Relaxed structures from a DFT study of interstitial H near the interface of SiO2 on the polar faces of 4H-SiC (model 3)

They can include metastable forms and reference structures, such as a clean host or a free molecule. Learned potentials proposed many of the starting structures, and made any amorphous part.

A periodic cell (C91H9O62Si119, net moment 1 μB), relaxed in r2SCAN:
281
Lattice="11.0972 0 0 -0.4268 11.089 0 -0.2774 0.1456 26.3739" pbc="T T T"
C 4.101 4.511 0.619
C 5.45 9.638 0.647
C 7.985 0.805 0.651
C 4.994 1.532 0.7
C 10.102 3.025 0.737
C 7.119 3.788 0.673
C -0.004 0.067 0.763
C 1.923 2.195 0.757
C 1.142 5.231 0.774
C 9.282 5.979 0.801
C 6.295 6.721 0.774
C 0.3 8.188 0.83
C 8.475 8.994 0.82
C 2.373 10.417 0.846
C 3.296 7.458 1.015
Si 3.685 2.76 1.231
Si 9.728 1.276 1.272
Si 6.705 2.046 1.302
Si 8.827 4.257 1.33
Si 5.829 4.995 1.312
Si 7.128 10.193 1.344
Si 4.149 10.887 1.281
Si 0.697 3.506 1.354
Si 2.847 5.71 1.355
Si -0.123 6.466 1.386
Si 8.011 7.214 1.352
Si 5.025 7.951 1.365
Si 1.991 8.674 1.44
Si 10.192 9.461 1.425
Si 1.59 0.552 1.63
C 9.696 1.284 3.2
C 6.7 2.031 3.195
C 3.695 2.764 3.168
C 0.72 3.503 3.245
C 8.832 4.245 3.223
C 5.838 4.987 3.203
C 7.999 7.224 3.239
C 7.134 10.17 3.228
C 4.142 10.89 3.2
C 2.86 5.71 3.251
C -0.117 6.465 3.268
C 5.014 7.954 3.257
C 2.002 8.688 3.318
C 10.145 9.437 3.299
C 1.584 0.553 3.42
Si 6.275 0.305 3.845
Si 8.412 2.517 3.839
Si 5.412 3.261 3.822
Si 7.556 5.482 3.845
Si 3.319 1.05 3.889
Si 0.279 1.799 3.912
Si 2.432 3.988 3.862
Si 10.543 4.742 3.873
Si 4.569 6.219 3.859
Si 1.588 6.948 3.9
Si 9.706 7.702 3.891
Si 6.717 8.444 3.874
Si 3.724 9.175 3.884
Si 8.846 10.662 3.873
Si 0.733 9.902 3.972
C 6.283 0.296 5.742
C 8.417 2.515 5.739
C 5.423 3.257 5.724
C 7.562 5.479 5.742
C 3.311 1.043 5.777
C 0.298 1.788 5.792
C 2.442 3.991 5.757
C 10.555 4.741 5.766
C 4.574 6.217 5.75
C 1.594 6.952 5.786
C 9.704 7.698 5.78
C 6.714 8.434 5.762
C 3.724 9.175 5.775
C 0.737 9.908 5.839
C 8.846 10.652 5.768
Si 1.591 0.557 6.415
Si 9.692 1.286 6.39
Si 6.706 2.023 6.354
Si 3.726 2.768 6.38
Si 0.737 3.511 6.397
Si 8.846 4.244 6.364
Si 5.853 4.983 6.359
Si 2.872 5.717 6.388
Si -0.113 6.465 6.401
Si 7.995 7.202 6.38
Si 5.003 7.938 6.384
Si 2.023 8.673 6.422
Si 10.121 9.419 6.423
Si 7.14 10.154 6.382
Si 4.156 10.896 6.391
C 6.709 2.015 8.238
C 8.859 4.243 8.244
C 5.855 4.98 8.242
C 1.593 0.553 8.306
C 9.703 1.277 8.266
C 3.724 2.766 8.259
C 0.747 3.508 8.282
C 2.873 5.719 8.274
C -0.104 6.472 8.287
C 8.002 7.2 8.261
C 5.001 7.931 8.269
C 2.023 8.673 8.307
C 10.129 9.418 8.311
C 7.145 10.14 8.268
C 4.153 10.89 8.271
Si 7.146 3.748 8.844
Si 10.977 0.055 8.938
Si 7.997 0.779 8.872
Si 4.995 1.532 8.881
Si 2.03 2.28 8.926
Si 10.134 2.999 8.883
Si 4.146 4.482 8.89
Si 1.169 5.233 8.915
Si 9.285 5.973 8.886
Si 6.298 6.707 8.877
Si 3.297 7.435 8.925
Si 0.316 8.194 8.949
Si 8.43 8.912 8.93
Si 5.434 9.654 8.893
Si 2.448 10.401 8.921
C 7.995 0.764 10.744
C 7.154 3.747 10.707
C 10.975 0.06 10.848
C 4.989 1.527 10.763
C 2.039 2.283 10.831
C 10.139 2.986 10.762
C 4.145 4.479 10.777
C 1.167 5.233 10.808
C 9.303 5.974 10.766
C 6.31 6.708 10.754
C 3.293 7.426 10.83
C 8.447 8.899 10.844
C 5.436 9.644 10.777
C 2.449 10.403 10.811
C 0.327 8.205 10.865
Si 6.715 2.015 11.294
Si 8.871 4.239 11.319
Si 5.869 4.978 11.314
Si 1.601 0.553 11.442
Si 9.659 1.287 11.436
Si 0.733 3.509 11.414
Si -0.102 6.469 11.447
Si 8.015 7.152 11.443
Si 5.016 7.912 11.395
Si 7.147 10.133 11.398
Si 4.166 10.884 11.398
Si 3.756 2.773 11.468
Si 2.871 5.688 11.457
Si 2.045 8.694 11.483
Si 10.143 9.432 11.522
C 6.713 1.993 13.104
C 8.902 4.249 13.142
C 5.855 4.982 13.131
C 1.607 0.581 13.323
C 0.708 3.509 13.293
C -0.077 6.475 13.35
C 5.027 7.877 13.268
C 7.138 10.108 13.272
C 4.188 10.875 13.281
C 9.61 1.295 13.362
C 3.792 2.777 13.443
C 2.869 5.657 13.395
C 8.025 7.106 13.37
C 2.08 8.714 13.409
C 10.154 9.456 13.489
Si 6.319 0.33 13.783
Si 0.241 1.785 13.844
Si 6.739 8.35 13.849
Si 3.362 1.022 13.912
Si 8.281 2.65 13.871
Si 5.645 3.297 13.898
Si 10.516 4.752 13.881
Si 7.534 5.263 13.891
Si 4.625 6.135 13.857
Si 1.642 6.967 13.941
Si 2.389 3.906 14.034
Si 9.718 7.675 14.014
Si 3.852 9.15 13.967
Si 8.777 10.658 14.01
Si 0.814 9.983 14.068
C 7.16 3.727 15.12
O 6.441 0.556 15.4
O 3.436 0.864 15.534
O 0.11 1.842 15.458
O 10.245 4.826 15.516
O 4.821 5.943 15.474
H 9.721 7.626 15.497
O 6.711 8.259 15.475
O 1.755 7.083 15.557
O 4.223 9.125 15.604
O 8.455 10.682 15.646
O 2.062 3.626 15.675
O 1.054 10.228 15.712
H 7.164 3.72 16.206
Si 1.037 2.621 16.521
Si 5.556 8.747 16.501
Si 7.108 11.112 16.465
Si 2.436 0.158 16.588
Si 10.559 4.856 17.099
Si 4.713 6.052 17.073
Si 1.862 6.752 17.108
O 1.725 1.421 17.344
O 6.297 9.958 17.29
O 7.915 1.218 17.467
O 0.022 3.396 17.512
O 0.65 5.827 17.517
O 3.182 5.944 17.52
O 5.253 7.522 17.514
O 5.472 4.826 17.778
O 2.822 10.55 17.781
O 9.386 5.47 18.032
O 1.726 8.071 18.005
Si 7.632 1.704 18.961
O 7.058 3.213 19.015
Si 5.74 4.132 19.212
Si 9.774 6.238 19.436
O -0.485 7.645 19.389
Si 2.732 10.499 19.391
Si 1.045 8.194 19.465
O 6.566 0.717 19.695
O 4.506 3.21 19.719
O 9.033 1.655 19.776
O 4.024 9.603 19.816
O 1.342 9.75 19.853
O 3.186 0.894 20.036
O 8.358 6.588 20.08
O 10.598 5.156 20.335
O 6.017 5.319 20.271
O 6.244 7.999 20.358
O 1.832 7.261 20.522
Si 3.895 2.14 20.788
Si 6.91 6.576 20.753
Si 5.03 8.929 20.888
Si 6.339 0.626 21.311
Si 9.104 1.732 21.384
O 5.07 1.526 21.718
O 5.686 10.164 21.726
O 2.875 2.879 21.79
O 9.535 3.209 21.832
Si 10.457 4.532 21.818
Si 2.771 7.073 21.803
O 4.165 7.882 21.755
O 10.11 0.644 22.014
O 7.637 1.326 21.976
O 3.065 5.494 21.952
O 7.131 6.364 22.353
O 0.785 4.234 22.491
Si 2.392 4.176 22.612
O 9.695 5.625 22.716
O 2.055 7.679 23.123
O 8.652 9.66 23.279
Si 8.295 5.976 23.405
Si 9.415 11.082 23.465
O 2.803 4.146 24.191
O -0.223 11.037 24.158
O 8.616 7.265 24.312
O 8.922 0.912 24.428
O 7.903 4.801 24.431
Si 7.991 8.727 24.429
Si 2.849 7.908 24.525
O 6.382 8.583 24.528
O 3.879 9.174 24.521
O 5.35 4.546 24.637
O 5.908 11.077 24.645
O 6.881 2.438 24.683
O 3.688 6.545 24.839
Si 3.866 4.953 25.136
Si 5.296 9.652 25.15
Si 7.484 1.027 25.171
Si 6.749 3.954 25.186
H 1.759 8.108 25.447
Si 0.763 0.428 25.583
O 1.29 2.009 25.709
O 8.496 9.427 25.789
O 1.704 10.612 25.801
H 4.72 1.659 25.975
H 9.865 3.204 26.013
H 0.839 5.372 26.048
H 9.043 6.14 26.085
H 6.012 6.891 26.052
H 0.002 8.364 26.11

A periodic cell (C91H9O62Si119, net moment 1 μB), relaxed in r2SCAN:
281
Lattice="11.0972 0 0 -0.4268 11.089 0 -0.2774 0.1456 26.3739" pbc="T T T"
C 4.121 4.499 0.598
C 3.271 7.485 0.572
C 0.033 0.059 0.735
C 8.027 0.789 0.664
C 5.026 1.53 0.691
C 1.957 2.187 0.746
C 10.126 3.015 0.719
C 7.133 3.767 0.667
C 1.152 5.22 0.73
C 5.502 9.649 0.667
C 9.291 5.968 0.779
C 6.311 6.713 0.751
C 8.501 8.986 0.814
C 2.413 10.416 0.83
C 0.331 8.177 0.955
Si 3.713 2.756 1.228
Si 9.766 1.267 1.265
Si 6.734 2.03 1.3
Si 0.723 3.498 1.327
Si 8.845 4.244 1.312
Si 5.848 4.985 1.295
Si 2.862 5.742 1.254
Si 8.027 7.207 1.336
Si 5.01 7.944 1.289
Si 4.186 10.89 1.273
Si -0.112 6.443 1.355
Si 2.043 8.665 1.366
Si 10.213 9.463 1.403
Si 7.166 10.187 1.363
Si 1.621 0.546 1.611
C 9.725 1.279 3.192
C 6.724 2.024 3.191
C 3.72 2.764 3.158
C 0.743 3.499 3.221
C 8.851 4.238 3.207
C 5.857 4.983 3.186
C 2.881 5.733 3.168
C 8.014 7.218 3.222
C 5.007 7.943 3.189
C 7.16 10.166 3.235
C 4.166 10.891 3.191
C -0.102 6.455 3.251
C 2.045 8.67 3.264
C 10.167 9.434 3.288
C 1.611 0.545 3.401
Si 6.297 0.302 3.842
Si 8.435 2.512 3.83
Si 5.434 3.258 3.812
Si 2.455 4.003 3.82
Si 7.574 5.477 3.83
Si 4.581 6.217 3.823
Si 6.721 8.434 3.841
Si 3.341 1.05 3.878
Si 0.308 1.794 3.899
Si 10.561 4.732 3.857
Si 1.608 6.946 3.864
Si 9.723 7.698 3.873
Si 3.746 9.173 3.858
Si 0.765 9.888 3.939
Si 8.871 10.659 3.872
C 6.298 0.296 5.737
C 8.434 2.513 5.73
C 5.44 3.257 5.714
C 2.46 4.001 5.726
C 7.576 5.477 5.728
C 4.585 6.218 5.722
C 6.72 8.429 5.737
C 3.327 1.046 5.766
C 0.318 1.788 5.78
C 10.57 4.739 5.751
C 1.61 6.952 5.758
C 9.718 7.696 5.765
C 3.741 9.175 5.754
C 0.759 9.902 5.813
C 8.865 10.65 5.763
Si 6.722 2.024 6.347
Si 5.864 4.985 6.345
Si 1.609 0.554 6.402
Si 9.711 1.287 6.382
Si 3.74 2.775 6.365
Si 0.756 3.514 6.382
Si 8.861 4.244 6.354
Si 2.886 5.722 6.371
Si -0.097 6.465 6.385
Si 8.006 7.201 6.365
Si 5.013 7.936 6.369
Si 2.04 8.67 6.406
Si 10.141 9.416 6.409
Si 7.153 10.15 6.369
Si 4.17 10.896 6.381
C 6.72 2.019 8.23
C 3.732 2.773 8.248
C 8.87 4.248 8.237
C 5.862 4.986 8.232
C 8.012 7.203 8.249
C 1.604 0.554 8.296
C 9.715 1.281 8.258
C 0.76 3.513 8.272
C 2.882 5.724 8.263
C -0.091 6.475 8.277
C 5.009 7.933 8.258
C 2.034 8.675 8.296
C 10.143 9.42 8.301
C 7.155 10.141 8.257
C 4.162 10.892 8.263
Si 7.154 3.753 8.835
Si 10.988 0.058 8.931
Si 8.007 0.782 8.863
Si 5.003 1.537 8.872
Si 2.039 2.283 8.918
Si 10.145 3.004 8.875
Si 4.152 4.489 8.886
Si 1.179 5.239 8.912
Si 9.298 5.979 8.881
Si 6.307 6.712 8.868
Si 3.306 7.438 8.921
Si 0.328 8.196 8.945
Si 8.441 8.916 8.92
Si 5.443 9.657 8.885
Si 2.456 10.402 8.917
C 8 0.77 10.736
C 7.159 3.755 10.7
C 6.315 6.715 10.747
C 10.981 0.066 10.842
C 4.992 1.536 10.756
C 2.043 2.289 10.827
C 10.146 2.994 10.755
C 4.144 4.49 10.781
C 1.173 5.242 10.812
C 9.315 5.984 10.767
C 3.297 7.434 10.832
C 8.453 8.906 10.835
C 5.44 9.651 10.77
C 2.453 10.407 10.812
C 0.334 8.211 10.866
Si 6.719 2.022 11.287
Si 8.877 4.247 11.313
Si 5.872 4.986 11.31
Si 1.604 0.56 11.442
Si 9.664 1.294 11.43
Si 0.737 3.517 11.414
Si 8.021 7.16 11.439
Si 5.021 7.92 11.393
Si 7.152 10.139 11.391
Si 4.169 10.892 11.394
Si 3.759 2.781 11.469
Si 2.87 5.703 11.475
Si -0.089 6.479 11.465
Si 2.047 8.699 11.494
Si 10.147 9.438 11.518
C 6.714 2.002 13.098
C 8.903 4.259 13.136
C 5.855 4.991 13.126
C 1.605 0.593 13.325
C 0.707 3.522 13.295
C 5.026 7.887 13.267
C 7.138 10.115 13.267
C 4.188 10.888 13.278
C 9.611 1.304 13.356
C 2.863 5.681 13.435
C -0.065 6.491 13.386
C 8.026 7.115 13.368
C 2.079 8.727 13.43
C 3.79 2.786 13.45
C 10.153 9.465 13.483
Si 6.321 0.338 13.777
Si 0.238 1.799 13.847
Si 6.738 8.357 13.85
Si 3.359 1.029 13.921
Si 8.282 2.658 13.865
Si 5.646 3.305 13.895
Si 10.511 4.763 13.889
Si 7.534 5.27 13.886
Si 4.63 6.145 13.863
Si 2.387 3.919 14.045
Si 1.649 7 14.034
Si 9.714 7.688 14.021
Si 3.853 9.166 13.967
Si 8.776 10.665 14.004
Si 0.805 9.998 14.072
C 7.162 3.734 15.114
O 6.442 0.558 15.395
O 3.423 0.851 15.545
O 0.091 1.869 15.46
O 10.208 4.828 15.521
O 4.85 5.947 15.474
H 9.701 7.654 15.504
O 6.7 8.256 15.476
O 4.221 9.147 15.602
O 8.454 10.68 15.639
O 2.049 3.641 15.68
O 1.775 7.199 15.671
O 1.014 10.247 15.719
H 7.168 3.728 16.2
Si 1.015 2.65 16.527
Si 5.543 8.747 16.501
Si 7.105 11.105 16.459
Si 2.401 0.17 16.598
Si 10.512 4.883 17.106
Si 4.705 6.044 17.071
Si 1.865 6.755 17.224
O 1.706 1.448 17.344
O 6.293 9.953 17.287
O 7.91 1.205 17.467
O 0.005 3.432 17.52
O 0.585 5.879 17.501
O 3.172 5.861 17.488
O 5.203 7.531 17.512
O 5.506 4.85 17.783
O 2.731 10.53 17.81
O 9.322 5.491 18.027
O 1.841 7.859 18.403
Si 7.607 1.675 18.962
O 7.037 3.185 19.009
Si 5.721 4.103 19.198
Si 9.642 6.264 19.447
O 10.527 7.642 19.43
Si 2.598 10.528 19.424
O 4.465 3.176 19.633
O 6.538 0.686 19.691
Si 0.933 8.21 19.712
O 9.003 1.627 19.782
O 1.178 9.821 19.843
O 3.859 9.621 19.911
O 8.197 6.669 20.023
O 3.075 0.934 20.059
O 5.973 5.234 20.32
O 10.439 5.162 20.348
O 5.922 7.893 20.483
Si 3.849 2.176 20.763
Si 6.78 6.556 20.776
Si 4.812 8.941 21.025
O 1.404 7.596 21.146
Si 6.289 0.61 21.304
Si 9.061 1.699 21.39
O 5.031 1.546 21.677
O 2.909 3.026 21.759
O 9.441 3.188 21.846
Si 10.367 4.507 21.822
O 5.602 10.166 21.754
O 10.12 0.646 21.991
O 7.608 1.257 21.984
O 3.864 8.11 22.025
O 2.853 5.671 22.059
Si 2.524 7.247 22.264
O 7.084 6.372 22.36
O 0.707 4.179 22.456
Si 2.312 4.251 22.62
O 9.635 5.589 22.753
O 8.752 9.625 23.256
Si 8.238 5.989 23.415
Si 9.503 11.054 23.437
O 2.068 7.558 23.818
O -0.12 11.06 24.094
O 2.715 4.2 24.204
O 8.605 7.261 24.315
H -0.024 8.285 24.396
Si 8.048 8.741 24.417
O 9.023 0.82 24.457
O 7.782 4.882 24.471
O 6.439 8.636 24.506
O 5.283 4.124 24.601
O 7.142 2.424 24.659
O 3.951 9.12 24.677
O 5.943 11.116 24.661
O 4.112 6.408 24.763
Si 3.182 7.725 25.034
Si 3.927 4.825 25.105
H -0.222 8.368 25.109
Si 7.589 0.987 25.185
Si 6.762 3.871 25.187
Si 5.375 9.684 25.183
Si 0.823 0.396 25.553
O 1.367 1.97 25.7
O 8.529 9.438 25.788
O 1.742 10.547 25.779
H 4.755 1.659 25.966
H 9.882 3.184 25.995
H 0.821 5.357 26.005
H 6.056 6.858 26.03
H 9.046 6.129 26.064

A periodic cell (C91H9O62Si119, net moment 1 μB), relaxed in r2SCAN:
281
Lattice="11.0972 0 0 -0.4268 11.089 0 -0.2774 0.1456 26.3739" pbc="T T T"
C 4.125 4.505 0.6
C 3.275 7.493 0.582
C 0.037 0.063 0.74
C 8.032 0.797 0.666
C 5.029 1.535 0.692
C 1.96 2.194 0.747
C 10.13 3.022 0.722
C 7.136 3.774 0.67
C 1.155 5.231 0.738
C 5.508 9.655 0.671
C 9.298 5.976 0.785
C 6.314 6.719 0.753
C 0.333 8.182 0.789
C 8.51 8.993 0.814
C 2.414 10.419 0.832
Si 3.716 2.762 1.229
Si 9.772 1.273 1.268
Si 6.738 2.037 1.303
Si 0.726 3.507 1.329
Si 8.85 4.252 1.314
Si 5.851 4.991 1.298
Si 2.866 5.748 1.259
Si 8.031 7.213 1.337
Si 5.013 7.95 1.294
Si 4.188 10.894 1.275
Si -0.104 6.466 1.362
Si 2.029 8.667 1.366
Si 10.229 9.456 1.4
Si 7.173 10.194 1.363
Si 1.625 0.553 1.613
C 9.73 1.284 3.194
C 6.728 2.03 3.193
C 3.723 2.769 3.159
C 0.747 3.507 3.223
C 8.856 4.245 3.209
C 5.86 4.989 3.189
C 2.885 5.738 3.172
C -0.097 6.467 3.246
C 8.018 7.225 3.224
C 5.01 7.949 3.192
C 7.165 10.171 3.235
C 4.169 10.896 3.192
C 2.041 8.674 3.255
C 10.177 9.434 3.278
C 1.615 0.551 3.403
Si 6.301 0.306 3.843
Si 8.44 2.517 3.831
Si 5.438 3.264 3.814
Si 2.459 4.009 3.823
Si 7.578 5.483 3.832
Si 4.584 6.223 3.826
Si 6.724 8.44 3.843
Si 3.344 1.056 3.88
Si 0.312 1.801 3.901
Si 10.566 4.744 3.856
Si 1.611 6.952 3.866
Si 9.727 7.704 3.874
Si 3.744 9.177 3.855
Si 0.768 9.894 3.939
Si 8.88 10.661 3.868
C 6.302 0.302 5.737
C 8.438 2.519 5.732
C 5.444 3.263 5.716
C 2.464 4.008 5.729
C 7.58 5.483 5.73
C 4.588 6.224 5.725
C 6.723 8.435 5.739
C 3.331 1.052 5.768
C 0.322 1.795 5.782
C 10.574 4.747 5.751
C 1.613 6.958 5.76
C 9.721 7.702 5.766
C 3.742 9.181 5.753
C 0.763 9.908 5.814
C 8.87 10.655 5.761
Si 6.726 2.03 6.348
Si 5.868 4.991 6.347
Si 1.613 0.56 6.403
Si 9.715 1.292 6.382
Si 3.743 2.781 6.367
Si 0.759 3.521 6.383
Si 8.865 4.25 6.355
Si 2.889 5.728 6.373
Si -0.094 6.472 6.387
Si 8.01 7.208 6.366
Si 5.016 7.943 6.369
Si 2.043 8.677 6.408
Si 10.145 9.422 6.41
Si 7.158 10.156 6.369
Si 4.173 10.901 6.381
C 6.723 2.026 8.232
C 3.736 2.779 8.25
C 8.874 4.255 8.238
C 5.865 4.992 8.235
C 1.607 0.561 8.297
C 9.719 1.287 8.259
C 0.764 3.52 8.273
C 2.885 5.731 8.265
C -0.088 6.482 8.279
C 8.016 7.209 8.251
C 5.012 7.94 8.259
C 2.038 8.682 8.298
C 10.147 9.426 8.302
C 7.159 10.147 8.258
C 4.165 10.898 8.264
Si 7.158 3.76 8.837
Si 10.991 0.064 8.932
Si 8.01 0.789 8.864
Si 5.006 1.543 8.873
Si 2.043 2.29 8.92
Si 10.149 3.01 8.877
Si 4.155 4.496 8.889
Si 1.183 5.246 8.914
Si 9.301 5.986 8.883
Si 6.31 6.719 8.87
Si 3.309 7.445 8.923
Si 0.332 8.203 8.947
Si 8.445 8.922 8.922
Si 5.447 9.664 8.886
Si 2.46 10.409 8.918
C 8.004 0.777 10.738
C 7.162 3.762 10.702
C 6.318 6.722 10.749
C -0.113 0.072 10.844
C 4.996 1.542 10.758
C 2.046 2.296 10.829
C 10.149 3 10.757
C 4.147 4.497 10.784
C 1.177 5.249 10.815
C 9.318 5.991 10.77
C 3.3 7.441 10.835
C 8.456 8.913 10.837
C 5.444 9.657 10.772
C 2.456 10.414 10.814
C 0.337 8.217 10.869
Si 6.723 2.029 11.289
Si 8.88 4.254 11.315
Si 5.876 4.993 11.312
Si 1.607 0.567 11.444
Si 9.668 1.3 11.431
Si 0.74 3.523 11.417
Si 8.024 7.167 11.441
Si 5.024 7.927 11.396
Si 7.155 10.146 11.393
Si 4.172 10.899 11.396
Si 3.762 2.787 11.471
Si 2.873 5.71 11.479
Si -0.085 6.486 11.468
Si 2.051 8.705 11.496
Si 10.15 9.445 11.52
C 6.717 2.009 13.1
C 8.906 4.266 13.138
C 5.858 4.998 13.129
C 1.608 0.6 13.328
C 0.71 3.529 13.298
C 5.029 7.894 13.27
C 7.141 10.122 13.268
C 4.191 10.895 13.28
C 9.614 1.31 13.358
C 2.867 5.688 13.44
C -0.061 6.498 13.389
C 8.029 7.122 13.37
C 2.082 8.734 13.433
C 3.793 2.793 13.453
C 10.156 9.472 13.485
Si 6.324 0.345 13.779
Si 0.241 1.806 13.849
Si 3.362 1.036 13.923
Si 8.285 2.665 13.867
Si 5.649 3.312 13.897
Si 10.514 4.77 13.893
Si 7.538 5.277 13.889
Si 4.634 6.151 13.868
Si 6.741 8.364 13.852
Si 2.39 3.926 14.048
Si 1.652 7.008 14.04
Si 9.717 7.695 14.024
Si 3.856 9.173 13.97
Si 8.779 10.672 14.006
Si 0.808 10.005 14.075
C 7.165 3.74 15.117
O 6.444 0.565 15.396
O 3.426 0.857 15.547
O 0.093 1.877 15.463
O 10.21 4.836 15.524
O 4.854 5.953 15.48
H 9.703 7.662 15.507
O 6.703 8.264 15.479
O 4.224 9.155 15.604
O 8.457 10.689 15.642
O 2.052 3.649 15.683
O 1.777 7.207 15.678
O 1.017 10.254 15.722
H 7.171 3.734 16.202
Si 1.017 2.657 16.53
Si 5.546 8.756 16.503
Si 7.107 11.113 16.461
Si 2.403 0.178 16.601
Si 10.513 4.891 17.11
Si 4.709 6.054 17.077
Si 1.867 6.763 17.231
O 1.708 1.456 17.346
O 6.296 9.961 17.29
O 7.91 1.212 17.47
O 0.007 3.439 17.523
O 0.587 5.886 17.506
O 3.175 5.871 17.494
O 5.205 7.542 17.515
O 5.512 4.866 17.797
O 2.732 10.539 17.816
O 9.322 5.498 18.032
O 1.839 7.863 18.416
Si 7.607 1.678 18.965
O 7.041 3.19 19.015
Si 5.726 4.11 19.207
O 10.521 7.652 19.433
Si 2.595 10.536 19.429
Si 9.637 6.273 19.451
O 4.47 3.181 19.634
O 6.538 0.69 19.694
Si 0.925 8.222 19.719
O 9.004 1.625 19.785
O 1.172 9.833 19.843
O 3.85 9.625 19.92
O 8.191 6.68 20.023
O 3.075 0.943 20.066
O 5.98 5.232 20.34
O 10.435 5.175 20.355
O 5.904 7.889 20.501
Si 3.853 2.185 20.766
Si 6.779 6.562 20.788
Si 4.798 8.944 21.039
O 1.384 7.617 21.163
Si 6.288 0.612 21.307
Si 9.061 1.704 21.393
O 5.034 1.553 21.68
O 2.919 3.044 21.761
O 9.428 3.197 21.842
Si 10.365 4.508 21.825
O 5.596 10.17 21.76
O 10.129 0.662 21.999
O 7.611 1.252 21.988
O 3.842 8.126 22.043
O 2.826 5.691 22.079
Si 2.5 7.268 22.285
O 7.099 6.39 22.371
O 0.703 4.165 22.455
Si 2.307 4.258 22.626
O 9.644 5.587 22.768
O 8.728 9.649 23.252
Si 8.251 6.003 23.426
Si 9.501 11.066 23.441
O 2.046 7.58 23.847
H -0.131 8.352 24.069
O -0.124 11.047 24.105
O 2.714 4.203 24.21
O 8.641 7.281 24.314
Si 8.052 8.752 24.419
O 9.032 0.84 24.463
O 7.781 4.906 24.486
O 6.445 8.631 24.518
O 5.286 4.138 24.603
O 7.143 2.435 24.66
O 3.957 9.125 24.683
O 5.958 11.116 24.662
O 4.102 6.415 24.761
Si 3.183 7.736 25.049
Si 3.927 4.832 25.108
Si 7.594 0.999 25.188
Si 6.764 3.883 25.192
Si 5.382 9.688 25.189
Si 0.823 0.404 25.558
O 1.366 1.978 25.7
O 8.539 9.449 25.787
O 1.745 10.556 25.781
H 4.759 1.664 25.967
H 9.886 3.191 25.997
H 0.823 5.37 26.012
H 6.057 6.864 26.032
H 9.057 6.137 26.07
H 0.049 8.34 26.062
